DFT results

ωB97M-V//ωB97X-D3(BJ) predicts that gaseous GeH(NHMe2) (name: (dimethylamine)hydridogermanium) (remark: not checked against measurements) has a first adiabatic ionization energy of 5.99 eV.
PBE0-D3(BJ)//ωB97X-D3(BJ) predicts that gaseous CuH(vtms) (name: hydrido(vinyltrimethylsilane)copper) (remark: not checked against measurements) has an adiabatic IE with rearrangement upon ionization of 7.27 eV, an EA (adiabatic) of 0.50 eV and a vertical electron detachment energy of the anion of 0.80 eV.